[rev-vdW-DF2] bilayer of HfSSe (S-Hf-Se from the bottom) on HfSSe (Se-Hf-S from the bottom) in AcB AcB stacking, sites lettered from the bottom, anions in capitals (remark: not checked against measurements; sensitive to the choice of valence shells): relative stacking energy, referenced to AcB CbA = -26.00 meV per unit cell, vertical separation between the closest atomic planes of neighboring layers = 2.954 Å
[r2SCAN+rVV10] bare Ir(111) surface, band of the C-C stretch of CH3 bonded to C (mixed with the bend of CH bonded to two C and Ru; one mode per cell) at the reacting site after the step Ru(EtCp)2 → C14H17Ru* + H* (Ru(EtCp)2 dissociates at a C-H bond of an ethyl's CH3), 1.0 nm² cell (remark: such values missed their lab check in r2SCAN+rVV10; the product may have lower forms): harmonic vibrational frequency = 983 cm-1, harmonic frequency with H replaced by D = 782 cm-1
[transition-state theory on HSE06-D3(BJ)//r2SCAN+rVV10] otherwise clean AlSb(110), reaction AsH2C(CH3)3(g) + CH3* → AsHC(CH3)3* + CH4(g) (exchange with a surface group; the molecule's H atom bonds to the surface group's C atom, and the rest of the molecule stays on the surface) at a surface Al atom, a neighbouring Sb bears H, 1.61 nm² cell (remark: not checked against measurements): lg(k/s⁻¹), adsorbed state → TS, at 400 °C = 3.2, lg(k/s⁻¹), adsorbed state → TS, at 550 °C = 4.9, lg(k/s⁻¹), adsorbed state → TS, at 700 °C = 6.1
[r2SCAN-D4/SMD//B3LYP-D4] HBr-mediated Ti–O bond scission in the TiO2 model cluster Ti(OH)3-OTi(OH)3 in water, 3 further explicit waters, etchant at 1 mol/L, its parts already together, a path on which the metal first binds the new group (remark: this method missed its lab check; no saddle was found, so a constrained structure stands in for it; includes the metal's uptake of water; the metal may hold too few waters; forms with a further bridge, which can be much lower, were left out): free energy of the second transition state (Ti–O bond breaking) relative to the isolated reactants at 25 °C = 23.5 kJ mol⁻¹
[r2SCAN on HSE06 geometries] C in Fd-3m, Ga on C's site, charge 0, spin 1/2, about C3v symmetry, nucleus: C with 4 C at 1.53 to 1.54 Å, 3.72 Å from the atom with the most spin, mean of 3 alike: integrated spin magnetization in the atom's Voronoi volume = 0.009 electrons
[RPBE//rev-vdW-DF2] reaction Ru(acac)3(g) + 3 Al(C2H5)3(g) → RuAl(s) + 2 Al(C2H5)2(acac)(g) + 3/4 CHCCCH(g) + 5 C2H4(g) + 2 CO(g) + 21/4 H2(g), acac: acetylacetonate (remark: this method missed its lab check, putting depositions too far uphill): reaction energy without zero-point or thermal corrections = 3.65 eV, reaction free energy at 200 °C with each gas at 1 bar = -4.87 eV, reaction free energy at 300 °C with each gas at 1 bar = -6.34 eV, reaction free energy at 400 °C with each gas at 1 bar = -7.81 eV
[ωB97M-V/SMD//B3LYP-D4] aqueous-phase scission of the Si-O linkage by H3PO4 with H3O⁺ in the Si(OSiH3)2(CH3)-OSiH3 cluster representing a low-κ organosilicate dielectric, 3 further explicit waters, etchant at 1 mol/L, its parts already together, direct path with no adduct (remark: this method missed its lab check; the change with temperature is unreliable): Gibbs free energy barrier at 80 °C (largest rise from the reactants or any preceding minimum) = 90.7 kJ mol⁻¹, per-bond log10 TST rate (rate in s⁻¹) for 1 M preassociated etchant at T = 80 °C = -0.5, Gibbs free energy barrier at 160 °C (largest rise from the reactants or any preceding minimum) = 107.4 kJ mol⁻¹, per-bond log10 TST rate (rate in s⁻¹) for 1 M preassociated etchant at T = 160 °C = 0.0
[PBEsol] α-cristobalite SiO2(101) with 4.9 single silanols per nm², band of the Si-O stretch of OH bonded to Si (mixed with the motion of the slab's own bonds; 3 modes per cell) at the reacting site after the step O-H* + HfI4 → O-HfI3* + HI, 1.6 nm² cell (remark: the product may have lower forms): mean internuclear distance r of the bonds taking part in the stretch = 1.631 Å